Q: What does HSE give for the yttrium-nitrogen pair ($\mathrm{Y_{Hf}}$–$\mathrm{N_{O}}$) in ZrHfO$_{4}$ in Pc (polar orthorhombic phase, Hf and Zr in alternate (001) planes, charge +3, spin 1/2, on the O site with 2 Hf and 1 Zr at a mean 2.11 Å, about C1 symmetry, nucleus: O with 2 Zr at 2.02 to 2.20 Å and 1 Hf at 2.13 Å, 3.25 Å from the atom with the most spin)?
A: The principal component of A(¹⁷O) with the smallest absolute value is -1.28 MHz, the oxygen-17 hyperfine interaction tensor eigenvalue with the middle absolute value is -1.31 MHz, the ¹⁷O principal hyperfine coupling constant (largest in magnitude) is -6.01 MHz and the core-polarisation term of the isotropic ¹⁷O HFCC is 1.08 MHz.

Task: estimate the HSE result for the hydrogen-chlorine pair ($\mathrm{H_{i}}$–$\mathrm{Cl_{O}}$) in monoclinic ZrO$_{2}$ in P2$_{1}$/c (charge +1, spin 1/2, on the O site with 3 Zr at a mean 2.09 Å, about C1 symmetry, nucleus: O with 1 H at 0.97 Å and 3 Zr at 2.21 to 2.27 Å, 2.27 Å from the atom with the most spin) (remark: this charge is never the stable one).
Answer: principal component of A(¹⁷O) with the smallest absolute value -2.02 MHz, oxygen-17 hyperfine interaction tensor eigenvalue with the middle absolute value 3.65 MHz, ¹⁷O principal hyperfine coupling constant (largest in magnitude) 4.64 MHz and core-polarisation term of the isotropic ¹⁷O HFCC 0.54 MHz